DFT results

crystal; space group; case; method; remark; result; measured
AlTiH6; R-3; -; PET-OMat-S (machine-learned potential); doubtful: it relaxed to a cell whose proportions differ from the given one's by over 8%; lowest zone-center optical phonon frequency (negative if imaginary) -175.3 1/cm; -
AlInSc2N4; C2/m; -2.4% uniaxial strain along [100]; PET-MAD-S 1.6 (machine-learned potential); -; lowest zone-center optical phonon frequency (negative if imaginary) 179.4 1/cm; -
AcLaTl2Se2S2; P2/m; +0.75% shear strain between [010] and [100]; DFT-r2SCAN; -; "lowest zone-center optical phonon frequency (negative if imaginary) 18.49 1/cm; one-third of the trace of the high-frequency dielectric tensor 6.370; orientationally averaged refractive index in the long-wavelength limit 2.524"; -
Ag2UO4; I4/mmm; -; r2SCAN+D3(BJ); -; "lowest zone-center optical phonon frequency (negative if imaginary) 43.33 1/cm; one-third of the trace of the high-frequency dielectric tensor 5.491; orientationally averaged refractive index in the long-wavelength limit 2.343"; -
ordered PtGe0.5Si0.5; Cm; -; DFT-PBEsol; -; "lowest zone-center optical phonon frequency (negative if imaginary) 88.77 1/cm; λ_ep 0.464; mean free path l_e of conduction electrons at 300 K 11.91 nm"; -
InAu2O4; I4_1/a; on the lattice of Cu2InO4; DFT-r2SCAN; -; lowest zone-center optical phonon frequency (negative if imaginary) 105.0 1/cm; -
SnTaBa2O6; Fm-3m; -; DFT-HSE06; -; lowest zone-center optical phonon frequency (negative if imaginary) -88.47 1/cm; -
Al2CuAg; P6_3mc; -; DFT-HSE06; -; lowest zone-center optical phonon frequency (negative if imaginary) 20.22 1/cm; -
CdPbSSe; P6_3mc; at 1 GPa; rVV10; -; lowest zone-center optical phonon frequency (negative if imaginary) 13.82 1/cm; -
cubic BaZrO3; Pm-3m; +1.5% shear strain between [110] and [001]; SG4; -; "lowest zone-center optical phonon frequency (negative if imaginary) 82.96 1/cm; one-third of the trace of the high-frequency dielectric tensor 4.939; orientationally averaged refractive index in the long-wavelength limit 2.223"; unstrained BaZrO3 (Pm-3m): electronic permittivity = 4
GaIn6P4As3; R3m; -; SevenNet-l3i5 (machine-learned potential); -; lowest zone-center optical phonon frequency (negative if imaginary) 29.91 1/cm; -
LaCoNiAs2; I-4m2; -2% uniaxial strain along [001]; DFT-r2SCAN; doubtful: it relaxed to a cell whose proportions differ from the given one's by over 8%; lowest zone-center optical phonon frequency (negative if imaginary) 105.6 1/cm; -